Calculated properties

NiTl2I2Cl2 [Fmmm, no. 69] was studied in r2SCAN+U+rVV10, where its formation energy from the elements equals -0.69 eV per atom.